Compound; Space group; Theory; Bulk modulus [GPa]
Y2ScCBi; P4/mmm; DFT-r2SCAN; 85
Hf2V2Rh; I4/mmm, No. 139; DFT-r2SCAN; 139
Rb2Al2Si3O10; Fdd2, No. 43; DFT-r2SCAN; 30
TiPtSi; F-43m, No. 216; DFT-r2SCAN; 180